Simulation summary

| compound | symmetry | system | theory | remark | result |
|---|---|---|---|---|---|
| Co8CrHf3 | R3m | neutral hafnium vacancy (V_{Hf}) (next to 12 Co, 3 Cr and 1 Hf), 36-atom host supercell | r2SCAN+rVV10 | - | electronic DOS in a window of about ±0.4 eV centered on the Fermi energy 0.890 states/eV per atom; spin polarization near the Fermi level -41.19 %; total spin magnetic moment of the cell 41.76 μ_B; maximum local spin moment 3.319 μ_B |
| FeTa2S6 | C2/m | neutral Ta vacancy, 27-atom cell, from the pure elements | DFT-HSE06 | doubtful: it includes the strain energy of another functional's geometry | formation enthalpy 6.36 eV |
| I3In2Na | Immm | (001)-oriented surface, d_slab = 7.2 Å | DFT-HSE06 | - | theoretical direct band gap 2.277 eV |
| ordered In0.8Ga0.2Te0.6Se0.4 | Cm | neutral selenium vacancy (V_{Se}) (next to 3 Ga and 3 In), 30-atom host supercell | DFT-PBEsol | - | electronic DOS in a window of about ±0.4 eV centered on the Fermi energy 0.365 states/eV per atom |
| BeHg4Se5 | I-4 | P substituting for Se (next to 4 Hg), 20% P | DFT-HSE06 | - | theoretical largest eigenvalue gap in the neighborhood of the Fermi level 0.641 eV; theoretical energy of the lowest unoccupied state relative to the highest occupied state 0.000 eV |
| YHBrI | P63mc | sheet, 1 layer | mTASK | doubtful | ionization potential 6.45 eV |
| SeSi | Cmc2_1 | atomically thin sheet, 1 layer thick | HSE06+D3 | doubtful | cleavage energy E_cl 0.19 J/m^2 |
| ordered SnSi0.5Ge0.5O3 | C2/m | - | r2SCAN0 | doubtful: it includes the strain energy of another functional's geometry | alloy formation enthalpy from the Cmcm parent compounds SnGeO3 and SnSiO3 12.57 meV atom⁻¹ |
| AsBa2NZn | P2_1/m | (010)-oriented surface, d_slab = 6.2 Å | DFT-PBEsol | - | EA 2.84 eV |
| Ba3MgNbO9Ta | P3m1 | neutral interstitial barium (Ba_{i}), 30-atom host supercell | AM05 | - | theoretical largest eigenvalue gap in the neighborhood of the Fermi level 1.781 eV; theoretical energy of the lowest unoccupied state relative to the highest occupied state 0.042 eV |
| La4ZrSc3Bi2Sb2 | C2 | - | DFT-PBEsol | - | electronic DOS in a window of about ±0.4 eV centered on the Fermi energy 1.366 states/eV per atom; Γ-point frequency of the computational cell's topmost phonon branch 227.0 cm^-1 |
| Au2Ga2Sb | P6_3/mmc | (0001)-oriented surface, d_slab = 12.8 Å | HISS+SOC | doubtful: it includes the strain energy of another functional's geometry | surface energy σ 0.71 J/m^2 |